Calculated properties

tetragonal Br$_{5}$ClCs$_{2}$InNa (I4mm) / LDA (remark: doubtful) / hole effective mass m$_{h}$* harmonically averaged over directions: 1.041 m₀
monoclinic HfO$_{6}$PtSr$_{2}$ (C2/m), (001) biaxial strain, ε = -1.5% / PBEsol (remark: without LO-TO splitting) / maximum zone-center phonon frequency (no LO-TO splitting): 817 cm⁻¹
tetragonal ordered ZnS$_{0.4}$Se$_{0.4}$Te$_{0.2}$ (I$\bar{4}$m2) / LDA (remark: doubtful: it includes the strain energy of another functional's geometry) / formation energy per atom: -0.66 eV per atom
orthorhombic ordered CaAuAs$_{0.25}$P$_{0.75}$ (Fmm2) / AM05 / DOS within ~0.4 eV of E$_{F}$: 0.252 states/eV per atom / ΔH$_{mix}$ relative to CaAuAs (P$\bar{6}$m2) and CaAuP (P$\bar{6}$m2): 0.300 meV per atom
monoclinic Cd$_{7}$S$_{4}$Se$_{2}$Te (Cm) / HSE06 / highest zone-center phonon frequency of the computed cell: 285.2 cm⁻¹ / ΔH$_{mix}$ relative to Cd$_{7}$S$_{4}$Se$_{3}$ (Imm2) and Cd$_{7}$S$_{4}$Te$_{3}$ (Imm2): 1.677 meV per atom
tetragonal AsBrMgSr (P4/nmm), in the unit cell of BaMgAsBr / PBEsol (remark: without LO-TO splitting) / maximum zone-center phonon frequency (no LO-TO splitting): 256 cm⁻¹
ScAlN2 (P4/mmm), +1.6% biaxial strain in the (001) plane, other dimensions held / PBEsol / elastic strain energy: 7.960 meV per atom / average in-plane normal stress (+ tensile, − compressive): 7.963 GPa
monoclinic Ca$_{4}$F$_{4}$STe (C2/m), in the unit cell of Ca$_{4}$SeSF$_{4}$ / r2SCAN / frequency of the lowest Γ-point optical mode (negative values denote imaginary frequencies): 95.03 cm⁻¹ / average electronic part of the relative permittivity: 3.606 / zero-frequency electronic refractive index (directional average): 1.899